Calculated properties

DFT-LDA predicts that the (11-20) surface of In2CS [P3m1] (7.6 Å film) (remark: doubtful: it includes the strain energy of another functional's geometry) has a specific surface energy of 0.9 J/m².